DFT results

rSCAN gives intermetallic Nb2PtPd (P4/mmm) a density of electronic states g(E) within roughly 0.2 eV on either side of the Fermi level of 0.690 states/eV per atom.
optB86b-vdW gives intermetallic Ba2Au (P-3m1) ([11-20]–[0001] shear strain: +4.5%) a density of electronic states g(E) within roughly 0.2 eV on either side of the Fermi level of 0.837 states/eV per atom, a Fermi-surface average of vF of 4.188 10⁵ m/s, an E(ε) − E(0) of 1.517 meV/atom and a shear stress τ of 0.231 GPa.